DFT results

crystal  space group  theory  remark  result
Tl2CdO2  P63mc  HSE06  -  calculated least direct gap 2.05 eV
Zr2Sc4RbB10O2  P-6m2, no. 187  r2SCAN  -  energy of formation -1.35 eV per atom
HfScO3F  P21/c, no. 14  r2SCAN  -  volume 11.5 Å³ per atom
Al3Ni2Li3O8  C2/m, no. 12  r2SCAN+U  -  volume 8.3 Å³ per atom
Co2ZrSi2  Pbcm, no. 57  r2SCAN  -  density 6.77 g/cm³; energy above competing phases 132 meV/atom; cohesive energy 5.51 eV/atom; states at Fermi level 0.55 per eV per atom
Zr3N(11-20) slab  P6322, no. 182  LDA  -  work function 3.65 eV
Rb2Ta3Ru8In2Sn5  P4/mmm  r2SCAN+rVV10  -  bulk modulus 121 GPa
SnTe3  C2/m, no. 12  r2SCAN+rVV10  -  calculated band gap 0.00 eV
Al2GaAgC(01-15) slab  R-3m, no. 166  r2SCAN  -  work function 4.01 eV
AgAlI4  Pnma  HSE06  -  calculated least direct gap 3.77 eV
ordered W0.5Mo0.5O3  Pmn21, no. 31  r2SCAN+rVV10  -  density 6.35 g/cm³; energy above competing phases 49 meV/atom; cohesive energy 6.10 eV/atom
AgLa5S8  I-4, no. 82  r2SCAN+rVV10  -  mean surface energy of the equilibrium shape 0.83 J/m²; share of the equilibrium shape on its main form of face 30 %; flatness of the equilibrium shape 1; elongation of the equilibrium shape 1.12; sphericity of the equilibrium shape 0.95; formation energy of a 5 nm particle -2.114 eV per atom
Hg(OH)F  P212121  r2SCAN+rVV10  -  density 7.93 g/cm³; energy above competing phases -13 meV/atom; cohesive energy 2.87 eV/atom
Al6ZnGeP8  Cm, no. 8  r2SCAN  -  bulk modulus 88 GPa
Ga3Na3As4O12  F-43c, no. 219  r2SCAN  -  shear modulus 15 GPa; Young's modulus 41 GPa
Mo8Si15As  P4mm, no. 99  r2SCAN  -  net moment 0.00 μB per atom
Mg2Sr6Sb2Te5  P-3m1, no. 164  r2SCAN+rVV10  -  bulk modulus 38 GPa
Sc4Hg2N3  P-3m1, no. 164  r2SCAN  -  net moment 0.00 μB per atom
Mo16Mg8O31N  Cm, no. 8  r2SCAN+U  the magnetic order is undecided  largest atomic moment 1.75 μB; magnetisation 0.02 T
Bi4La2O9  P1, no. 1  r2SCAN  -  volume 18.4 Å³ per atom
HfAs2O7  P21, no. 4  an optimally tuned hybrid (PBE-based)  -  tuned share of exact exchange at short range 30.8 %; spread of the Wannier function that it's tuned on 0.90 Å²
wolframite-type VInO4  -  HSE06  -  calculated least direct gap 3.04 eV
La8Ta7SiO31F  P1  r2SCANh  -  volume 13.4 Å³ per atom
WS  P63/m, no. 176  r2SCAN+D4  -  shear modulus 22 GPa; Young's modulus 55 GPa